## V4Re5 (I4/mmm)
PET-OMat-S (machine-learned potential) results
remark: without LO-TO splitting
highest phonon wavenumber at q = 0 (without LO–TO splitting): 324 cm-1